First-principles data

With hybrid DFT (HSE06), we obtain for Ni4InSn7 (space group P-43m) (remark: doubtful) a DOS within ~0.4 eV of E_F of 0.341 states/eV per atom and an enthalpy of mixing ΔH_mix from the Fm-3m end members NiSn2 and NiIn2 of -16.19 meV atom⁻¹.
With r2SCAN+D3(BJ), we obtain for TaWV2Ge2 (space group P4mm) a DOS within ~0.4 eV of E_F of 0.609 states/eV per atom.
Calculations on TiNbPd4 (space group Cmmm) with DFT (r2SCAN) yield a DOS within ~0.4 eV of E_F of 0.470 states/eV per atom and a highest zone-center phonon frequency of the computed cell of 235.5 cm^-1.
Calculations on AlB2-type TiB2 with DFT (PBEsol) yield a DOS within ~0.4 eV of E_F of 0.138 states/eV per atom, an unscreened plasma energy averaged over polarisation directions of 3.588 eV, a Drude ħω_p (ab-plane component) of 3.694 eV, a direction-averaged ρλ of 22.94 10⁻¹⁶ Ω m², a ρ_0λ within the basal plane of 21.07 10⁻¹⁶ Ω m² and a ρ × λ parallel to the c axis of 27.87 10⁻¹⁶ Ω m².